{"formula": "monoclinic AgTeSe3", "sg": "No. 12", "case": "conduction electrons", "xc": "HSE06 + spin-orbit coupling", "maximum S²σ/τ at 300 K [×10¹⁰ W/(m K² s)]": 5.4, "maximum S²σ/τ at 600 K [×10¹⁰ W/(m K² s)]": 16, "maximum S²σ/τ at 900 K [×10¹⁰ W/(m K² s)]": 24}
{"formula": "MgTiN2", "sg": "R-3m", "case": "electrons", "xc": "r²SCAN + spin-orbit coupling", "remark": "The undoped crystal's own electrons and holes change the coefficient by 10 μV/K or more up to 10¹⁸ per cm³ at 600 K and up to 10¹⁹ at 900 K, and the second set's often at heavier doping and lower temperature too. Those values hang on the gap, and on giving electrons and holes the same relaxation time. r2SCAN usually makes a gap too narrow. HSE06 gives these bands a gap of 1.27 eV", "Seebeck coefficient (1e+18 cm⁻³ doping, 600 K) [μV/K]": -570, "Seebeck coefficient (1e+19 cm⁻³ doping, 600 K) [μV/K]": -421, "Seebeck coefficient (1e+20 cm⁻³ doping, 600 K) [μV/K]": -230, "Seebeck coefficient (1e+21 cm⁻³ doping, 600 K) [μV/K]": -82}
{"formula": "tetragonal FeScTeO6", "sg": "No. 102", "xc": "r²SCAN+U", "rms thermal displacement of Fe atoms parallel to c at 298 K [Å]": 0.056, "r.m.s. amplitude of thermal vibration of Fe transverse to the c-axis at T = 298 K [Å]": 0.068, "rms thermal displacement of Sc atoms parallel to c at 298 K [Å]": 0.057, "r.m.s. amplitude of thermal vibration of Sc transverse to the c-axis at T = 298 K [Å]": 0.068, "rms thermal displacement of Te atoms parallel to c at 298 K [Å]": 0.047, "r.m.s. amplitude of thermal vibration of Te transverse to the c-axis at T = 298 K [Å]": 0.051}
{"formula": "monoclinic SrSi7N10", "sg": "No. 7", "case": "T = 600 K", "xc": "r²SCAN", "a-axis lattice thermal conductivity [W/m·K]": 2.6, "κ_L along b [W/m·K]": 2.6, "κ_L,c [W/m·K]": 3.3}
{"formula": "6H-perovskite Ba3YIr2O9", "xc": "r²SCAN", "rms thermal displacement of O atoms parallel to c at 298 K [Å]": 0.092, "r.m.s. amplitude of thermal vibration of O transverse to the c-axis at T = 298 K [Å]": 0.096}
{"formula": "inverse perovskite Ba3SiO", "case": "p-type carriers", "xc": "r²SCAN + spin-orbit coupling", "remark": "The undoped crystal's own electrons and holes change the coefficient by 10 μV/K or more up to 10¹⁹ per cm³ at 600 K and up to 10²⁰ at 900 K, and the second set's often at heavier doping and lower temperature too. Those values, of which some even have their sign reversed, hang on the gap, and on giving electrons and holes the same relaxation time. r2SCAN usually makes a gap too narrow. HSE06 gives these bands a gap of 0.60 eV", "maximum S²σ/τ at 300 K [×10¹⁰ W/(m K² s)]": 15, "maximum S²σ/τ at 600 K [×10¹⁰ W/(m K² s)]": 39, "maximum S²σ/τ at 900 K [×10¹⁰ W/(m K² s)]": 55}
{"formula": "CuSiAsS", "sg": "R3m", "xc": "r²SCAN", "max. phonon frequency [cm-1]": 579, "highest LO phonon frequency at Γ [cm-1]": 577, "DOS-weighted average phonon frequency ω_av [cm-1]": 236, "θ_D (from mean phonon frequency) [K]": 453, "largest phonon band gap [cm-1]": 122, "zero-point energy correction [meV/atom]": 43.9}
{"formula": "monoclinic BiTeSe3", "sg": "No. 11", "case": "p-type carriers", "xc": "r²SCAN + spin-orbit coupling", "remark": "The undoped crystal's own electrons and holes change the coefficient by 10 μV/K or more up to 10²¹ per cm³ at 300 K, up to 10²¹ at 600 K and up to 10²¹ at 900 K, and the second set's often at heavier doping and lower temperature too. Those values, of which some even have their sign reversed, hang on the overlap, and on giving electrons and holes the same relaxation time. r2SCAN can close a real gap. HSE06 gives these bands no gap", "maximum S²σ/τ at 300 K [×10¹⁰ W/(m K² s)]": 0.20, "maximum S²σ/τ at 600 K [×10¹⁰ W/(m K² s)]": 0.00049}
{"formula": "cubic indium aluminum antimonide (InAl3Sb4)", "sg": "No. 215", "xc": "r²SCAN + spin-orbit coupling", "remark": "The undoped crystal's own electrons and holes change the coefficient by 10 μV/K or more up to 10¹⁸ per cm³ at 900 K, and the second set's often at heavier doping and lower temperature too. Those values hang on the gap, and on giving electrons and holes the same relaxation time. r2SCAN usually makes a gap too narrow. HSE06 gives these bands a gap of 1.27 eV", "Seebeck coefficient at zero doping and 600 K with 1/τ(E) ∝ DOS(E) [μV/K]": -420, "Seebeck coefficient at zero doping and 900 K with 1/τ(E) ∝ DOS(E) [μV/K]": -212}
{"formula": "hexagonal Ca3La3(BO3)5", "sg": "No. 186", "xc": "r²SCAN", "maximum thickness-shear electromechanical coupling coefficient k² [%]": 0.0, "maximum effective transverse piezoelectric stress constant of a clamped thin film [C/m2]": 0.09, "maximum harvesting FOM (e_31,f)²/(ε_0ε_r) [GPa]": 0.1}
{"formula": "tetragonal cesium tin chloride (CsSn2Cl5)", "sg": "No. 140", "case": "conduction electrons", "xc": "r²SCAN + spin-orbit coupling", "Seebeck coefficient (1e+18 cm⁻³ doping, 600 K) [μV/K]": -610, "Seebeck coefficient (1e+19 cm⁻³ doping, 600 K) [μV/K]": -412, "Seebeck coefficient (1e+20 cm⁻³ doping, 600 K) [μV/K]": -227, "Seebeck coefficient (1e+21 cm⁻³ doping, 600 K) [μV/K]": -114}
{"formula": "orthorhombic barium zinc sulfide (Ba2ZnS3)", "sg": "No. 62", "case": "T = 600 K", "xc": "r²SCAN+rVV10", "a-axis lattice thermal conductivity [W/m·K]": 1.1, "κ_L along b [W/m·K]": 1.3, "κ_L,c [W/m·K]": 1.0}
{"formula": "trigonal W3MoSe4S4", "sg": "No. 156", "xc": "r²SCAN and r²SCAN+rVV10", "static ε_r": 12}
{"formula": "triclinic Ca(PF6)F", "sg": "No. 2", "case": "p-type carriers", "xc": "r²SCAN + spin-orbit coupling", "remark": "The holes are so heavy that they may hop rather than move in bands, which the calculation assumes", "maximum S²σ/τ at 300 K [×10¹⁰ W/(m K² s)]": 6.8, "maximum S²σ/τ at 600 K [×10¹⁰ W/(m K² s)]": 7.3, "maximum S²σ/τ at 900 K [×10¹⁰ W/(m K² s)]": 7.0}
{"formula": "cubic Mg-Ti-Ir-Ga compound MgTiIrGa", "sg": "No. 216", "xc": "r²SCAN", "position of the strongest Raman peak [cm-1]": 214, "% of total integrated Raman intensity in the dominant peak": 98, "Raman efficiency dS/dΩ of the most intense line [×10⁻⁹ per cm per sr]": 4100, "total Raman scattering efficiency S [×10⁻⁹ per cm per sr]": 4200, "average electronic permittivity ε_el": 19.38}
{"formula": "rhombohedral CaAl2Sb2O7", "sg": "No. 155", "case": "T = 300 K", "xc": "r²SCAN", "phononic part of the thermal conductivity [W/m·K]": 5.1, "lattice thermal conductivity without isotope scattering [W/m·K]": 5.1, "polycrystalline lattice thermal conductivity (100 nm grain size) [W/m·K]": 3.3, "phonon thermal diffusivity D_ph [mm²/s]": 2.5, "isochoric volumetric heat capacity [MJ/(m³ K)]": 2.01, "heat-capacity-weighted anharmonic phonon linewidth as a percentage of frequency": 1.8}
{"formula": "cubic Hf-Au-Ga compound HfAuGa", "sg": "No. 216", "case": "T = 300 K", "xc": "r²SCAN", "50% thermal conductivity accumulation frequency at 100 nm grain size [cm-1]": 69, "90% thermal conductivity accumulation frequency at 100 nm grain size [cm-1]": 141}
{"formula": "hexagonal calcium zinc germanide (CaZnGe)", "sg": "No. 187", "case": "p-type carriers", "xc": "r²SCAN + spin-orbit coupling", "remark": "The undoped crystal's own electrons and holes change the coefficient by 10 μV/K or more up to 10²¹ per cm³ at 300 K, up to 10²¹ at 600 K and up to 10²¹ at 900 K, and the second set's often at heavier doping and lower temperature too. Those values, of which some even have their sign reversed, hang on the overlap, and on giving electrons and holes the same relaxation time. r2SCAN can close a real gap. HSE06 gives these bands no gap", "Seebeck coefficient (1e+18 cm⁻³ doping, 300 K) [μV/K]": -10, "Seebeck coefficient (1e+19 cm⁻³ doping, 300 K) [μV/K]": -10, "Seebeck coefficient (1e+20 cm⁻³ doping, 300 K) [μV/K]": -10, "Seebeck coefficient (1e+21 cm⁻³ doping, 300 K) [μV/K]": 5}
{"formula": "Sr2FeO3", "sg": "Immm", "xc": "r²SCAN+U and HSE06", "highest infrared-active longitudinal optical mode frequency [cm-1]": 658}
{"formula": "monoclinic Y2CuB4O10", "sg": "No. 14", "xc": "r²SCAN and HSE06", "electronic contribution to the dielectric constant": 3.46, "ε_0 − ε_∞": 6.54, "refr. index": 1.86, "linear birefringence": 0.051, "sub-gap reflectivity R": 0.090, "electronic polarizability volume [Å³ per formula unit]": 16.6}
{"formula": "rock-salt RbF", "sg": "Fm-3m", "xc": "r²SCAN", "c_v at 298 K [J/(g K)]": 0.459}
{"formula": "CoAuS2", "sg": "P63/mmc", "case": "at 600 K", "xc": "r²SCAN", "50% thermal conductivity accumulation frequency at 100 nm grain size [cm-1]": 144, "90% thermal conductivity accumulation frequency at 100 nm grain size [cm-1]": 251}
{"formula": "tetragonal thorium gold germanide (ThAu2Ge2)", "sg": "No. 139", "xc": "r²SCAN", "remark": "has imaginary modes", "lowest phonon frequency ω_min (imaginary shown as negative) [cm-1]": -46, "max. phonon frequency [cm-1]": 272}
{"formula": "hexagonal Ga5O7(OH)", "sg": "No. 186", "xc": "r²SCAN", "remark": "signs depend on the cell's orientation", "ionic contribution to the Pockels coefficient r33 [pm/V]": 0.55, "ionic contribution to the Pockels coefficient r13 [pm/V]": 0.39, "ionic contribution to the Pockels coefficient r51 [pm/V]": 0.28}